DFT results

Q: What does r²SCAN give for P on Si's site with added H near the interface of HfO2/SiO2 on Si0.75Ge0.25(001) strained to Si (3.1 Å into the Si0.75Ge0.25 from interface 1, the upper (001) face of Si0.75Ge0.25 against SiO2) (remark: one site in one model; one charge is only metastable; the passivant doesn't stay bonded at the defect; its depth differs with its charge; the same calculation in HSE06 missed its lab check)?
A: The transition level above valence band of Si0.75Ge0.25 (+2/+1) is -0.09 eV and the transition level above valence band of Si0.75Ge0.25 (+1/0) is -0.62 eV.